DFT results

amorphous Ga-Zn mixed oxide with a molar Ga-to-Zn ratio of 1:1, O atom (bonded to 1 Ga and 3 Zn at 1.86 to 2.09 Å), pristine, quenched model 5
functional: DFT-r2SCAN
remark: such values missed their lab check; a learned potential made the glass
quadrupole coupling C_Q of ¹⁷O: 3.78 MHz
field-gradient asymmetry η: 0.32

Ru-for-W substitution at the CSL interface of tetragonal WSi2(110) and TiN(111) (N-terminated), substituting on the most open W site, one solute atom per 0.71 nm², matched at 4:9 surface cells, rotated by 0.2°, TiN strained by 1.2% and 0.4%
functional: DFT-r2SCAN
remark: not checked against measurements; an idealized interface, with no sites tried inside the TiN
segregation energy from a substitutional site in bulk WSi2 (negative if bound): -0.63 eV

rhombohedral barium titanate, magnesium-on-barium substitution (Mg(Ba)), chemical potentials referenced to the elemental phases
functional: rev-vdW-DF2 with HSE06 band edges
remark: not checked against measurements
formation energy with Fermi level in mid gap: 2.78 eV
most stable charge with Fermi level in mid gap: 0.00 e

Ru(acac)3 adsorbed on Al-terminated RuAl(100) precovered with 2.5 CH3 per nm², 1.61 nm² cell, acac: acetylacetonate
functional: RPBE//rev-vdW-DF2
remark: the same calculation in rev-vdW-DF2 missed its lab check on clean surfaces
adsorption energy (negative if bound): -0.64 eV
change in adsorption energy from the clean surface (positive if weaker): 0.22 eV

InGaZnO4 (IGZO) [P2/m, monoclinic], tungsten–zinc complex (W(In)–Zn(Ga)), Ga and Zn ordered in rows, charge +1, spin 1/2, on the In site with 6 O at a mean 2.19 Å, about C1 symmetry, nucleus: O with 1 W at 1.99 Å, 1 Zn at 2.07 Å and 2 In at 2.23 Å, 1.99 Å from the atom with the most spin
functional: DFT-HSE06
isotropic ¹⁷O hyperfine coupling a: -1.99 MHz
axial ¹⁷O hyperfine coupling b (A∥ = a + 2b): -6.06 MHz
quadrupole coupling eQVzz/h of ¹⁷O: 1.27 MHz
field-gradient asymmetry η: 0.48
net spin on the atom (in its Voronoi cell): 0.046 electrons
net p spin on the atom (in its PAW sphere): 0.014 electrons

interstitial O2 molecule in 2:1:2 amorphous In-Ga-Zn oxide (ratio In:Ga:Zn), void-adjacent site where it sits as triplet O2 in charge state 0, neither O bonded to a metal
functional: DFT-HSE06
remark: a learned potential made the glass; not checked against measurements, and a related check on crystals missed; one site in one model; includes a lasting rearrangement of the glass
transition level below conduction band (0/-2): 0.70 eV
transition level below conduction band (0/-1): 0.38 eV

Ge adatom on Ag(100)
functional: r2SCAN+rVV10
remark: not checked against measurements
adsorption energy from the free atom (negative if bound): -3.721 eV

acetylacetone (enol) adsorbed on bare monoclinic ZrO2(001), coverage 0.93 per nm², reacted: split into C5H7O2 (on Zr) and H (on O), 1 O-H bond opened
functional: r2SCAN+rVV10
remark: the surface is metastable, as it has a lower form; other products may be lower
reactive adsorption energy from the gas (negative if exothermic): -3.92 eV

gas-phase ion-pair formation e⁻ + Sc(vinyl)3 → Sc(vinyl)2⁺ + C2H3⁻ + e⁻
functional: r2SCAN-D4//ωB97X-D3(BJ)
remark: not checked against measurements
thermochemical threshold energy at 0 K: 8.42 eV

the second intermediate in the aqueous cleavage of the Si-Ge bond of SiH(GeH3)(OH)-GeH3 (a cluster model of SiGe) by water (helped by NH3), 3 further explicit waters, etchant at 1 mol/L, associative path; at this point: with the bond broken and a new group on the center
functional: B3LYP-D4/C-PCM
Si-Ge distance (bond to the leaving group): 4.201 Å

hydroxylated (0001) surface of α-Al2O3 at a bridging OH coverage of 15.3 nm⁻², band of the C-O stretch of CO bonded to Ru (the lower in wavenumber of 2 such; one mode per cell) at the reacting site after the step Ru(chd)(CO)3 → Ru(chd)(CO)2* + CO (chd = 1,3-cyclohexadiene), cell covering 1.4 square nanometres
functional: rev-vdW-DF2
remark: the product may have lower forms
mean length of the stretching bonds: 1.168 Å

Ge dangling bond with three Ge back-bonds in the presence of added NH2, near the GeO2/Ge(001) interface, 0.8 Å on the germanium side of interface no. 1
functional: DFT-r2SCAN
remark: one site in one model; shallow levels aren't counted; a lower structure may be missing
stable charge across the gap of Ge: 0.00 e

β-silicon nitride, phosphorus–titanium complex (P(Si)–Ti(Si)), charge 0, spin 1/2, about C1 symmetry, nucleus: Ti with 4 N at 1.91 to 1.98 Å, part of the defect and with the most spin
functional: r2SCAN on HSE06 geometries
net spin on the atom (in its Voronoi cell): 0.787 electrons

AlN(0001), with OH on three in four of the top Al atoms and H2O on the rest, Hf atom (bonded to 4 N, and to O of the surface) of intact adsorbed Hf(NMe2)4, coverage 1.00 per nm²
functional: HSE06 ΔSCF on r2SCAN+rVV10 geometries
remark: its lab check passed, but had no case like this; the slab has an unscreened polarization field; the surface is metastable, as it has a lower form; the slab's own field lowers the top's lines by roughly 0.55 eV against the substrate's; its calibration, in a metal, may not carry over; at best metastable, as a reacted form is lower; less sure for a transition metal in a compound
core-level Hf 4f7/2 binding energy (from the vacuum level of the adsorbate-free surface, calibrated to one measured line): 20.28 eV

trisilylamine adsorbed on clean In0.5Ga0.5As(110), molecular adsorption, coverage 0.69 nm⁻²
functional: HSE06-D3//r2SCAN+rVV10
remark: the same calculation in r2SCAN+rVV10 missed its lab check; the alloy is an ordered stand-in
adsorption energy (negative if bound): -1.04 eV

NbSi2 (niobium disilicide) [P6_222, hexagonal], palladium diffusion via vacancies, Nb-site substitutional–vacancy pair, vacancy also on the Nb site
functional: optB86b-vdW on r2SCAN geometries
remark: not checked against measurements
solute-vacancy binding energy (positive if they attract): 0.23 eV

cadmoselite (cadmium selenide), rhodium-on-cadmium substitution (Rh(Cd))
functional: r2SCAN+rVV10 with HSE06 band edges
remark: spin-orbit coupling matters here, and is left out; less sure for a partly filled d or f shell
transition level above valence band (+1/0): 0.45 eV
transition level below conduction band (+1/0): 1.14 eV

complex of hydrogen with silicon-site nitrogen close to where HfO2 meets (001)-oriented Si, 1.8 Å below the upper HfO2/Si(001) interface (interface 1), in the Si
functional: DFT-r2SCAN
remark: one site in one model; includes a wider rearrangement of the stack; its depth differs with its charge; not checked against measurements
passivation reaction energy (negative if exothermic) exchanging atoms with H2 molecules (Fermi level at mid-gap of Si): -1.03 eV

bare (111)-oriented iridium surface, ordered monolayer of the alkyne C6H10 (R-C≡CH → RCC* + ½ H2, R = butyl), packing density 3.93 molecules/nm², 1 per supercell
functional: rev-vdW-DF2
number of gauche bonds in the tails: 0 per cell
mean number of bonds to the surface: 5 per molecule
mean bond length from the molecule's C to the surface's Ir: 2.15 Å

COOH* → CO2* + H* on the Si/Ti-terminated C54-TiSi2(131) surface (lattice parameters a < b < c)
functional: rev-vdW-DF2
remark: this method missed its lab check
activation barrier from the adsorbed reactant: 0.43 eV

HfZrO4 (HZO) [Pc, monoclinic], aluminum–tungsten complex (Al(Zr)–W(Hf)), polar orthorhombic phase, Hf and Zr in alternate (001) planes, charge -2, spin 3/2, about C1 symmetry, nucleus: O with 1 Hf at 2.03 Å and 2 Zr at 2.03 to 2.14 Å, 2.89 Å from the atom with the most spin
functional: DD-PBE0 on HSE06 geometries
isotropic ¹⁷O hyperfine coupling a: -7.12 MHz
axial ¹⁷O hyperfine coupling b (A∥ = a + 2b): -0.82 MHz
net spin on the atom (in its Voronoi cell): 0.031 electrons

wurtzite gallium nitride [P6_3mc, hexagonal], scandium–nitrogen complex (Sc(Ga)–N(i)), charge +1, spin 1, about Cs symmetry, nucleus: N with 4 Ga at 1.90 to 1.96 Å, 2.82 Å from the atom with the most spin, mean of 2 alike
functional: PBEsol on HSE06 geometries
isotropic ¹⁴N hyperfine coupling a: 3.80 MHz
axial ¹⁴N hyperfine coupling b (A∥ = a + 2b): 1.01 MHz
net spin on the atom (in its Voronoi cell): 0.037 electrons

Ga_Al substitutional defect near the Al2O3/GaN(0001) interface, a-Al2O3/GaN(000-1) N-face, interface 2, 4.9 Å into the a-Al2O3, site bonded to 5 O
functional: DFT-HSE06
remark: one site in one model
net spin moment (charge state 0): 0.00 μB
length of the Ga atom's shortest bond, to O (charge state 0): 1.789 Å
intrinsic atomic orbital (IAO) charge of the Ga atom (charge state 0): 1.16 e

Si(100)-(2×1):Cl with one Cl per dimer atom, etch step Cl(g) → Cl (on the site's own Si), with the surface's Ge-Si parted (the first reaction of Cl• near the Si-Si back bond of (*Ge)(*Si)SiCl2; once the site has reacted with 1 Cl2; Ge in place of one of the site's Si neighbours), computational cell spanning 1.18 nm² in the surface plane
functional: HSE06-D3(BJ)//r2SCAN+rVV10 with a ωB97M-V cluster correction
remark: r2SCAN+rVV10 missed its lab check on barriers; another bond may react more easily; includes the strain of a crowded layer; its electronic state is in doubt; semilocal DFT tends to lower or remove radicals' barriers; without the halogen atom's spin-orbit coupling
transition-state energy (relative to the separated reactants): -0.12 eV

the reaction CH3CHCHC(CH3)O* → CH3CCHC(CH3)O* + H* on Al/Cu-terminated η2-CuAl(001) (axes b < c < a)
functional: RPBE//rev-vdW-DF2
remark: not checked against measurements
reaction energy (each species adsorbed separately): 0.97 eV

single Ag dopant replacing a host atom 4.5 Å under the Ti(0001) surface
functional: RPBE on rescaled rev-vdW-DF2 geometries
remark: the same calculation in rev-vdW-DF2 missed its lab check on pure metals; magnetic, but relaxed without spin
substitution energy (Ag taken from solid Ag, Ti returned to solid Ti): 0.23 eV

splitting of CHCH(CH)O* into co-products CHCHO* and CH* on the (100) face of rhodium
functional: optB88-vdW//rev-vdW-DF2
remark: the same calculation in rev-vdW-DF2 missed its lab check
activation barrier from the adsorbed reactant: 0.51 eV

the reaction SiH3I* → SiH2I* + H* on Ni/Si-terminated NiSi(010) (axes b < a < c)
functional: RPBE//rev-vdW-DF2
remark: it probably has a faster way to split
activation barrier from the adsorbed reactant: 0.09 eV
energy of the transition state relative to the gas-phase reactant: -0.15 eV

AlSb (aluminum antimonide) [F-43m, cubic], Sb_Al at the Sb core of the 30° Shockley partial dislocation, Burgers vector 1/6⟨112⟩, line along ⟨110⟩, glide plane (111), core structure: glide set, with its core atoms paired along the line, one defect per 17.5 Å of line
functional: DFT-r2SCAN
remark: not checked against measurements; includes the potential of a charged line, which depends on the cell
transition level above the bulk valence band (0/-2, at the core): 0.67 eV

substrate-free ZrO2 film 6 cation layers thick, cut parallel to the (001) plane of the monoclinic P21/c crystal, p(2×1), clean surfaces, 1 Y on Zr sites plus 1 H interstitial per 54 Å², dopants in the top cation layer
functional: r2SCAN+rVV10
remark: not checked against measurements
solution energy (taking up bixbyite Y2O3 and H2O and giving off monoclinic ZrO2): -1.513 eV per Y
change on doping in the vacuum-level step (face near the dopants minus far face): -1.22 eV

mixed H/Cl-terminated Ge(100)-(2×1), made from the one-H-per-dimer-atom surface by replacing 1.6 H per nm² with Cl, reaction H(surface) + 1/2 Cl2(g) → Cl(surface) + 1/2 H2(g), simulation cell with a 1.28 nm² cross-section parallel to the surface
functional: HSE06//r2SCAN+rVV10
remark: r2SCAN+rVV10 missed its lab check on metals
mean reaction energy (from zero up to this coverage): -1.50 eV

amorphous In-Ga mixed oxide with a molar In-to-Ga ratio of 1:5, O atom (bonded to 2 In and 1 Ga; 2.59 Å from the defect) at an O vacancy (charge +2; the missing O was bonded to 1 In and 2 Ga; nearest metals Ga at 2.1 Å, Ga at 2.3 Å, In at 2.4 Å, Ga at 3.1 Å and Ga at 3.2 Å)
functional: HSE06 on r2SCAN geometries
remark: such values missed their lab check; a learned potential made the glass; includes a lasting rearrangement of the glass
quadrupole coupling C_Q of ¹⁷O: 4.94 MHz